First-principles data

- TiPtGa (P6₃/mmc, No. 194): r²SCAN volume 15.2 Å³ per atom
- La3P2Te (Immm): HSE06 volume 29.5 Å³ per atom
- Ti3MoAl4 (C2/m): HISS volume 15.6 Å³ per atom
- Cd5HgSe6 (P3m1): PBEsol volume 28.3 Å³ per atom
- LaCoSn5 (P4/mmm): optB86b-vdW volume 23.9 Å³ per atom
- Be3Zn5S7Se (P3m1): PBEsol volume 17.7 Å³ per atom
- SrMg2Bi2 (P-3m1): r²SCAN+SOC volume 32.0 Å³ per atom
- ordered Ta₀.₂₅Nb₁.₇₅Pt (I4mm, No. 107): PET-OMat-S (machine-learned potential) volume 17.6 Å³ per atom
- TaPdNi₂Ge₂ (P4mm, No. 99): SevenNet-0 (machine-learned potential) volume 14.2 Å³ per atom
- ordered Ge₀.₅Sn₀.₅O₂ (Cmmm, No. 65): LDA volume 10.5 Å³ per atom
- ZnHfO₃ (R3c, No. 161): SG4 volume 11.4 Å³ per atom
- Hg₂ZnSeTe₂ (Imm2, No. 44), -3.6% uniaxial strain along [100]: CAM-B3LYP volume 30.7 Å³ per atom
- B19 MoRh (Pmma): PBEsol volume 14.3 Å³ per atom
- Y2BiO2 (I4/mmm), +1.5% uniaxial strain along [100]: HISS volume 20.2 Å³ per atom
- Mg6LaTi (P4/mmm): LDA (remark: not the ground state; doubtful) volume 22.1 Å³ per atom
- ordered In₀.₂₅Ga₀.₇₅P₀.₇₅Sb₀.₂₅ (P3m1, No. 156): LDA volume 23.0 Å³ per atom